Calculated properties

Calculations on parallel-stacked bilayer BN (Ab Bc registry) (compressed along the stacking direction at 0.5 GPa, stacking written bottom first, anions in caps) with HSE06 on r2SCAN+rVV10 geometries (remark: not checked against measurements) yield a difference in mean electrostatic potential at the atomic sites (upper layer minus lower) of 120.2 mV. With rev-vdW-DF2 with spin-orbit coupling, we obtain for double-layer α-In$_{2}$Se$_{3}$ with an AbBcA lower layer (4-fold side down) and a BaCcB upper layer (4-fold side up) (compressed along the stacking direction at 0.5 GPa, stacking written bottom first, anions in caps) (remark: not checked against measurements; a layer's own planes slip at some shifts, so it may keep its form only by symmetry) a difference in mean electrostatic potential at the atomic sites (upper layer minus lower) of 38.8 mV. With rev-vdW-DF2 with spin-orbit coupling, we obtain for bilayer SnS$_{2}$ stacked AbC AcB with one layer rotated in plane by 180° (under -2% biaxial strain, stacking listed bottom to top, anions in uppercase) (remark: not checked against measurements) a difference in mean electrostatic potential at the atomic sites (upper layer minus lower) of 12.8 mV. Calculations on bilayer SnSe$_{2}$ stacked AbC AcB with one layer rotated in plane by 180° (under +4% biaxial strain, stacking listed bottom to top, anions in uppercase) with HSE06 on r2SCAN+rVV10 geometries (remark: not checked against measurements) yield a difference in mean electrostatic potential at the atomic sites (upper layer minus lower) of 28.5 mV. Calculations on a parallel bilayer of InSe in AbbA BccB stacking (under a vertical pressure of 0.5 GPa, sites lettered from the bottom, anions in capitals) with rev-vdW-DF2 with spin-orbit coupling (remark: not checked against measurements) yield a difference in mean electrostatic potential at the atomic sites (upper layer minus lower) of -11.7 mV.